Relaxed structures from a DFT study of the step MoCl4* → MoCl3* + Cl* (earlier: MoCl5 dissociates at its bond to Cl) on bare W(110)

They can include metastable forms, forms that only their symmetry keeps from distorting, and reference structures, such as a clean host or a free molecule. Many lattices were held, and may come from another functional. Learned potentials proposed many of the starting structures, and made any amorphous part.

A slab (5 Cl, 1 Mo and 64 W atoms), relaxed in r2SCAN+rVV10 with the first 32 atoms held:
70
Lattice="10.9511 0 0 -3.6504 10.3248 0 0 0 19" pbc="T T F"
W 0.913 1.291 4.75
W 3.65 1.291 4.75
W 6.388 1.291 4.75
W 9.126 1.291 4.75
W 0 3.872 4.75
W 2.738 3.872 4.75
W 5.476 3.872 4.75
W 8.213 3.872 4.75
W -0.913 6.453 4.75
W 1.825 6.453 4.75
W 4.563 6.453 4.75
W 7.301 6.453 4.75
W -1.825 9.034 4.75
W 0.913 9.034 4.75
W 3.65 9.034 4.75
W 6.388 9.034 4.75
W 0 0 6.985
W 2.738 0 6.985
W 5.476 0 6.985
W 8.213 0 6.985
W -0.913 2.581 6.985
W 1.825 2.581 6.985
W 4.563 2.581 6.985
W 7.301 2.581 6.985
W -1.825 5.162 6.985
W 0.913 5.162 6.985
W 3.65 5.162 6.985
W 6.388 5.162 6.985
W -2.738 7.744 6.985
W 0 7.744 6.985
W 2.738 7.744 6.985
W 5.476 7.744 6.985
W 0.922 1.281 9.22
W 3.661 1.271 9.223
W 6.376 1.295 9.216
W 9.122 1.283 9.213
W 0.005 3.862 9.195
W 2.75 3.88 9.223
W 5.48 3.901 9.199
W 8.217 3.868 9.224
W -0.89 6.444 9.22
W 1.843 6.447 9.241
W 4.56 6.468 9.205
W 7.314 6.452 9.223
W -1.838 9.017 9.201
W 0.903 9.025 9.24
W 3.643 9.047 9.215
W 6.381 9.036 9.206
W 8.241 0.014 11.347
W -0.892 2.583 11.331
W 6.356 5.232 11.337
W -2.727 7.741 11.338
W 1.786 2.578 11.37
W 4.592 2.591 11.386
W 7.361 2.573 11.364
W -1.807 5.145 11.395
W 0.892 5.079 11.388
W 2.791 7.698 11.365
W 5.467 7.741 11.351
W -0.059 7.754 11.393
W -0.885 10.257 11.433
W 7.279 10.315 11.376
W 5.487 0.015 11.493
W 3.693 5.105 11.462
Mo 3.984 1.133 13.339
Cl 7.59 4.296 13.292
Cl 1.296 6.808 13.256
Cl 1.51 1.067 13.484
Cl 4.039 3.815 13.703
Cl 5.973 0 14.017

A slab (5 Cl, 1 Mo and 64 W atoms), relaxed in rev-vdW-DF2 with the first 32 atoms held:
70
Lattice="10.9511 0 0 -3.6504 10.3248 0 0 0 19" pbc="T T F"
W 0.913 1.291 4.75
W 3.65 1.291 4.75
W 6.388 1.291 4.75
W 9.126 1.291 4.75
W 0 3.872 4.75
W 2.738 3.872 4.75
W 5.476 3.872 4.75
W 8.213 3.872 4.75
W -0.913 6.453 4.75
W 1.825 6.453 4.75
W 4.563 6.453 4.75
W 7.301 6.453 4.75
W -1.825 9.034 4.75
W 0.913 9.034 4.75
W 3.65 9.034 4.75
W 6.388 9.034 4.75
W 0 0 6.985
W 2.738 0 6.985
W 5.476 0 6.985
W 8.213 0 6.985
W -0.913 2.581 6.985
W 1.825 2.581 6.985
W 4.563 2.581 6.985
W 7.301 2.581 6.985
W -1.825 5.162 6.985
W 0.913 5.162 6.985
W 3.65 5.162 6.985
W 6.388 5.162 6.985
W -2.738 7.744 6.985
W 0 7.744 6.985
W 2.738 7.744 6.985
W 5.476 7.744 6.985
W 0.923 1.281 9.227
W 3.66 1.271 9.235
W 6.376 1.294 9.226
W 9.121 1.284 9.223
W 0.007 3.862 9.206
W 2.749 3.879 9.231
W 5.482 3.899 9.207
W 8.218 3.868 9.233
W -0.889 6.443 9.23
W 4.561 6.467 9.215
W 7.315 6.451 9.233
W -1.836 9.017 9.211
W 3.642 9.046 9.226
W 6.381 9.036 9.217
W 1.843 6.447 9.25
W 0.903 9.026 9.251
W 8.241 0.017 11.371
W -0.89 2.581 11.353
W 1.791 2.577 11.394
W 4.598 2.591 11.405
W 7.362 2.574 11.389
W -1.806 5.143 11.418
W 0.9 5.083 11.413
W 6.353 5.232 11.36
W -2.728 7.741 11.362
W 2.788 7.695 11.39
W 5.469 7.743 11.376
W -0.061 7.753 11.415
W 7.281 10.313 11.396
W 5.491 0.012 11.512
W 3.691 5.107 11.476
W -0.887 10.256 11.458
Cl 7.587 4.299 13.324
Cl 1.276 6.82 13.297
Mo 3.973 1.142 13.37
Cl 1.508 1.079 13.529
Cl 4.034 3.838 13.728
Cl 5.979 0.015 14.022

A slab (5 Cl, 1 Mo and 64 W atoms), relaxed in PBEsol with the first 32 atoms held:
70
Lattice="10.9511 0 0 -3.6504 10.3248 0 0 0 19" pbc="T T F"
W 0.913 1.291 4.75
W 3.65 1.291 4.75
W 6.388 1.291 4.75
W 9.126 1.291 4.75
W 0 3.872 4.75
W 2.738 3.872 4.75
W 5.476 3.872 4.75
W 8.213 3.872 4.75
W -0.913 6.453 4.75
W 1.825 6.453 4.75
W 4.563 6.453 4.75
W 7.301 6.453 4.75
W -1.825 9.034 4.75
W 0.913 9.034 4.75
W 3.65 9.034 4.75
W 6.388 9.034 4.75
W 0 0 6.985
W 2.738 0 6.985
W 5.476 0 6.985
W 8.213 0 6.985
W -0.913 2.581 6.985
W 1.825 2.581 6.985
W 4.563 2.581 6.985
W 7.301 2.581 6.985
W -1.825 5.162 6.985
W 0.913 5.162 6.985
W 3.65 5.162 6.985
W 6.388 5.162 6.985
W -2.738 7.744 6.985
W 0 7.744 6.985
W 2.738 7.744 6.985
W 5.476 7.744 6.985
W 0.922 1.281 9.202
W 3.66 1.27 9.205
W 6.375 1.294 9.2
W 9.12 1.284 9.199
W 0.006 3.861 9.181
W 2.75 3.878 9.204
W 5.484 3.901 9.181
W 8.218 3.869 9.207
W -0.889 6.443 9.203
W 1.842 6.446 9.223
W 4.56 6.469 9.19
W 7.316 6.452 9.208
W -1.839 9.016 9.184
W 0.903 9.025 9.225
W 3.641 9.048 9.201
W 6.38 9.036 9.192
W 8.24 0.02 11.319
W -0.89 2.581 11.304
W 1.79 2.575 11.346
W 4.601 2.596 11.35
W 7.367 2.575 11.338
W 6.351 5.234 11.306
W -2.73 7.741 11.309
W 2.786 7.694 11.34
W 5.465 7.744 11.321
W 7.277 10.313 11.343
W -1.807 5.142 11.367
W 0.899 5.08 11.362
W 3.689 5.108 11.421
W -0.067 7.752 11.359
W -0.889 10.254 11.4
W 5.486 0.016 11.464
Cl 7.596 4.298 13.221
Cl 1.271 6.818 13.193
Mo 3.959 1.148 13.293
Cl 1.518 1.053 13.399
Cl 4.07 3.809 13.615
Cl 5.942 0.029 13.943
